Simulation summary

| Crystal | Symmetry | System | Functional | Remark | Result |
|---|---|---|---|---|---|
| hexagonal ZnKP | P63/mmc | - | r2SCAN | - | mass density 3.10 g/cm³; decomposition energy ΔE_d (compound minus competing phases) -106 meV atom⁻¹; cohesive energy per atom 2.50 eV per atom |
| TbErBr3 | Pbam | - | r2SCAN+rVV10 | - | formation energy from the elements -1.7 eV per atom |
| Ag3VO4 | P-43n | - | r2SCAN | - | mass density 6.41 g/cm³; decomposition energy ΔE_d (compound minus competing phases) 33 meV atom⁻¹; cohesive energy per atom 4.31 eV per atom |
| cubic TiRaO3 | Pm-3m | - | r2SCAN+rVV10 | - | formation energy from the elements -3.4 eV per atom |
| LiAgZn4Al2O8 | P21/c | - | derived from HSE06, and from the study of doping limits (r2SCAN, against HSE06's band edges) | - | doping-limit window width 0.74 eV |
| Mg5Ti3O8 | P-6m2 | (0001) surface | r2SCAN | may be polar | surface energy γ 2.1 J/m² |
| rhombohedral Ca2PI | R-3m | (0001) surface | r2SCAN | - | ionization energy 5.2 eV |
| pyrochlore Bi2Sn2O7 | Fd-3m | - | HSE06 | - | net magnetization 0.0 μB/atom |
| Li3Zr2Ir4Te12 | P2/m | - | r2SCAN+D4 | - | mass density 8.16 g/cm³; decomposition energy ΔE_d (compound minus competing phases) 48 meV atom⁻¹; DOS at E_F 0.38 per eV per atom |
| orthorhombic SnInZnN3 | Pnnm | (100) surface | r2SCAN | - | surface energy γ 0.8 J/m² |
| orthorhombic TaZrBaRbO6 | Cmcm | - | r2SCAN | - | mean atomic volume 15 Å³/atom |
| rhombohedral Pd8Zr9N6 | R32 | - | r2SCAN | the magnetic order is undecided | largest local moment 0.17 μB; μ_0M 0.00 T; abs(P(E_F)) 0.00 %; energy of the lowest non-ferromagnetic order relative to the ferromagnetic state -3 meV per magnetic atom |
| AgMg2GaSe4 | Pmn21 | - | HSE06 | - | theoretical smallest direct gap 2.60 eV; bandgap calculated with spin–orbit coupling (SOC) 2.51 eV |
| HfPd2Pt6 | P-31m | (0001) surface, slab: large | r2SCAN | - | E_ads(H) from r2SCAN -0.45 eV; E_ads of OH (r2SCAN) 1.00 eV; ΔE(H*) − ΔE(OH*) computed with r2SCAN -1.45 eV |
| trigonal Ga2Ti3N2 | P-3m1 | (01-14) surface | r2SCAN | - | electron work function 3.7 eV |
| Ca5Pt3 | I4/mcm | (001) surface | r2SCAN | - | electron work function 3.1 eV |
| tetragonal V4SrNa2O12 | P4/nbm | - | HSE06 | - | theoretical smallest direct gap 4.75 eV; mass density 3.10 g/cm³; decomposition energy ΔE_d (compound minus competing phases) -16 meV atom⁻¹ |
| monoclinic Sn3CaO7 | Cc | - | HSEsol | - | net magnetization 0.0 μB/atom |
| orthorhombic Mg4Ag3Ca3F17 | Pmc21 | - | r2SCAN+rVV10 | - | mass density 4.37 g/cm³; decomposition energy ΔE_d (compound minus competing phases) 31 meV atom⁻¹; cohesive energy per atom 4.81 eV per atom |
| tetragonal zirconium monotelluride | I41md | (211) surface | r2SCAN+rVV10 | - | surface energy γ 1.3 J/m² |
| orthorhombic ZnBa3O | Pnma | (100) surface | r2SCAN | - | r2SCAN-calculated energy of nondissociative adsorption of NH3 -0.55 eV |
| HgZn15Ga2Al2S16Cl12 | P2 | - | HSE06 | - | bandgap calculated with spin–orbit coupling (SOC) 2.55 eV |
| tetragonal PbMn2 | I4/mmm | - | r2SCAN | - | largest local moment 4.09 μB; μ_0M 0.00 T; abs(P(E_F)) 0.00 %; energy of the lowest non-ferromagnetic order relative to the ferromagnetic state -16.8 meV per magnetic atom |
| tetragonal BiPt2Pr5 | I4/mcm | - | r2SCAN | - | mass density 9.17 g/cm³; DOS at E_F 0.85 per eV per atom |
| rhombohedral NbZrHf2RbN5 | R3m | - | r2SCAN | - | net magnetization 0.0 μB/atom |
| rhombohedral RuRhIn2Ni4O12 | R3 | - | r2SCAN | - | bulk modulus B 190 GPa |
| monoclinic Ti2Bi2NaKO8 | P21 | (100) surface, against: CdTe | r2SCAN+rVV10 | - | semilocal ionisation potential IP = E_vac − E_V 4.34 eV; electron affinity E_ea calculated with a semilocal XC functional 1.44 eV |
| H-lanthanum borate | - | - | r2SCAN+rVV10 | - | formation energy from the elements -3.4 eV per atom |
| Sb4SiS8 | F-43m | - | r2SCAN | - | net magnetization 0.0 μB/atom |
| calcite-type aluminum orthoborate | - | - | HSEsol | - | theoretical smallest direct gap 8.02 eV; mass density 3.68 g/cm³; decomposition energy ΔE_d (compound minus competing phases) 6 meV atom⁻¹ |
| tetragonal AgLi2AsS4 | I-4 | - | r2SCAN+rVV10 | - | mass density 3.22 g/cm³; decomposition energy ΔE_d (compound minus competing phases) 17 meV atom⁻¹; cohesive energy per atom 3.39 eV per atom |
| tetragonal PbNi | P4/nmm | - | r2SCAN | the magnetic order is undecided | net magnetization 0.3 μB/atom |